r²SCAN run on AlRh (Pm-3m, #221), O(i), energetically preferred site, O with 2 neighboring Al finished: Bader charge of O = -1.52 e, Bader volume of O = 9.8 Å³
PBEsol on r2SCAN+rVV10 geometries run on rutile-structured TiO2 with 1 zinc substituted for titanium and 1 missing oxygen atom per 12 formula units, most stable configuration found, fully relaxed, Pm symmetry, ideal rutile axes, a ≤ b (remark: not checked against measurements) finished: mean Born effective charge of Ti along a = 5.79 e, mean Born effective charge of Ti along b = 5.79 e, mean Born effective charge of Ti along c = 6.96 e, mean Born effective charge of Zn along a = 2.48 e, mean Born effective charge of Zn along b = 2.48 e, mean Born effective charge of Zn along c = 2.35 e
harmonic transition-state theory on optB88-vdW//rev-vdW-DF2 run on bond scission of adsorbed CH2CNHC that gives CH2CNC* and H* on ruthenium (0001) (remark: the same calculation in rev-vdW-DF2 missed its lab check on barriers) finished: log10 of the forward rate constant in s⁻¹ (200 °C) = 1.5, log10 of the forward rate constant in s⁻¹ (300 °C) = 3.6, log10 of the forward rate constant in s⁻¹ (400 °C) = 5.0, log10 of the backward rate constant in s⁻¹ (300 °C, per site at unit coverages) = 2.5
ωB97M-V//ωB97X-D3(BJ) run on gaseous SnF2(NH2), name: amidodifluorotin finished: Sn 5s share of the extra electron's orbital in the relaxed anion = 31 %, Sn 5p share of the extra electron's orbital in the relaxed anion = 28 %, N 2p share of the extra electron's orbital in the relaxed anion = 22 %, F 2p share of the extra electron's orbital in the relaxed anion = 12 %, root-mean-square radius of the extra electron's orbital in the relaxed anion = 1.9 Å
HSE06 on r2SCAN+rVV10 geometries run on slab model of the orthorhombic Pca21 Hf0.5Zr0.5O2 (001) surface (free-standing, 6 cation layers), [001] polar axis, layer-by-layer Hf/Zr ordering, in-plane lattice vectors relaxed, as-cut reference areas, adsorbate-free, faces assigned by as-cut polarity (remark: not checked against measurements; the film left that phase as it relaxed, and what it became depends on the search; the k-mesh can miss a band edge) finished: ionisation energy (polarization's positive face) = 9.09 eV, ionisation energy (polarization's negative face) = 9.08 eV, electron affinity (polarization's positive face) = 3.13 eV, electron affinity (polarization's negative face) = 3.12 eV, calculated band gap (counting any surface states) = 5.97 eV
HSE run on TeZn, H(i), ground-state configuration in each charge state (remark: not checked against measurements) finished: relaxation volume (charge +1, Fermi level at the valence band top) = 19.1 Å³, relaxation volume (charge +1, Fermi level at the conduction band bottom) = 36.6 Å³, slope of the formation energy with tensile biaxial strain in the (001) plane (charge +1, Fermi level at the valence band top) = -53 meV/%, slope of the formation energy with tensile strain under uniaxial stress along [110] (charge +1, Fermi level at the valence band top, minimum over orientations) = -33 meV/%, slope of the formation energy with tensile strain under uniaxial stress along [110] (charge +1, Fermi level at the valence band top, maximum over orientations) = -19 meV/%
harmonic transition-state theory on r2SCAN+rVV10//rev-vdW-DF2 run on the reaction Al(CH3)3Cl* → Al(CH3)3* + Cl* on Al/Ir-terminated IrAl(110) (remark: the same calculation in rev-vdW-DF2 missed its lab check on barriers; a bond is so stretched that an adsorbate may be little more than its pieces; further bonds break past the saddle) finished: log10 of the backward rate constant in s⁻¹ (300 °C, per site at unit coverages) = 6.1
HSE06 on r2SCAN geometries run on La atom dissolved interstitially in amorphous Al2SiO5, E_F halfway between the valence and conduction band edges (remark: not checked against measurements; a learned potential made the glass) finished: most stable charge state = 3 e
LAK on r2SCAN geometries run on amorphous oxide with a metal composition of In:Ga:Zn = 1:2:1, H atom (neighbours Ga at 1.60 Å (which has 3 O), In at 1.91 Å (4 O); nearest O at 2.46 and 2.57 Å) at an O vacancy holding two H (charge 0; as two H on metals; the missing O was bonded to 1 In, 2 Ga and 1 Zn; nearest metals Ga at 1.8 Å, Ga at 2.1 Å, In at 2.1 Å, Zn at 2.6 Å and Zn at 3.6 Å) (remark: such values missed their lab check, which had only other elements; a learned potential made the glass) finished: quadrupole coupling C_Q of ²H = 0.078 MHz, field-gradient asymmetry η = 0.34
LDA run on polar orthorhombic (Pca21) HfO2 with Ba on 3.12% of the cation sites and compensating vacancies on 1.56% of the O sites, (001) film with ε_xx = ε_yy = -2% in the film plane, one Hf31BaO63 SQS supercell, homogeneous reversal via space group Pbcm, O atoms traversing the cation planes (remark: not checked against measurements) finished: switching barrier = 135.6 meV per formula unit, energy of the reversed state relative to the start, with the dopants left in place = -0.2 meV per formula unit, spontaneous polarization (half the charge switched along c) = 63.7 μC/cm²
a collision-limit estimate on PBE0-D3(BJ) run on gas-phase reaction Ru(PhEt)(dmbd) → Ru(dmbd) + PhEt, PhEt: ethylbenzene, dmbd: 2,3-dimethylbutadiene (remark: not checked against measurements) finished: log10 of an upper bound on the high-pressure rate constant in s⁻¹ (200 °C) = -12.7, log10 of an upper bound on the high-pressure rate constant in s⁻¹ (300 °C) = -6.9, log10 of an upper bound on the high-pressure rate constant in s⁻¹ (400 °C) = -2.8
rev-vdW-DF2//r2SCAN+rVV10 run on clean (111) facet of Cu, reaction SiMe3(OMe) → C4H11OSi* + H* (by C-H scission; SiMe3(OMe) = methoxytrimethylsilane), cell footprint 0.88 nm² (remark: not checked against measurements) finished: reaction energy (from the separated reactants to the adsorbed products) = 0.13 eV
r2SCAN-D4//ωB97X-D3(BJ) run on gas-phase ion-pair formation e⁻ + IrMe(CO) → IrMe⁻ + CO⁺ + e⁻ (remark: not checked against measurements) finished: thermochemical threshold energy at 0 K = 15.35 eV
ωB97M(2)//PBE0-D3(BJ) run on gas-phase reaction SnH3(OEt) → SnH4 + MeCHO (remark: not checked against measurements) finished: reaction enthalpy at 298 K = 75.6 kJ/mol
TASK run on Al substituting for In near the a-Al2O3/a-In3GaZn2O8 interface, d_int = 2.3 Å (in a-In3GaZn2O8, from interface #1) (remark: one site in one model; one charge is only metastable; the glass itself may hold the carrier; the same calculation in HSE06 missed its lab check) finished: transition level above valence band of amorphous In3GaZn2O8 (+2/+1) = -0.21 eV, transition level above valence band of amorphous In3GaZn2O8 (+2/0) = -0.17 eV, transition level above valence band of amorphous In3GaZn2O8 (+1/0) = -0.13 eV
HSE run on GaN, F(N), ground-state configuration in each charge state (remark: not checked against measurements) finished: lowest principal value of the elastic dipole (positive if it expands the crystal) (charge +2, Fermi level at the valence band top) = 4.9 eV, middle principal value of the elastic dipole (positive if it expands the crystal) (charge +2, Fermi level at the valence band top) = 10.4 eV, highest principal value of the elastic dipole (positive if it expands the crystal) (charge +2, Fermi level at the valence band top) = 10.4 eV